Q: What does PBEsol give for AlSb in Cmcm (+1.5% uniaxial strain along [010])?
A: The lattice parameter a is 5.595 angstrom, the b is 6.408 angstrom, the lattice parameter c is 5.160 angstrom, the volumetric mass density is 5.341 g/cm^3, the mean nearest-neighbour distance is 2.807 angstrom and the minimum distance from Sb to its nearest neighbors is 2.807 angstrom.
In the lab, unstrained AlSb (cubic, F-43m) shows a density of 4.26 g/cm³ (298 K).

Task: estimate the PBE+U result for the strontium iron molybdenum oxide Sr3Fe2MoO9 in C2/m, No. 12.
Answer: lattice parameter a 17.73 angstrom, b 8.004 angstrom, lattice parameter c 5.601 angstrom and cell angle beta (conventional cell) 108.3 °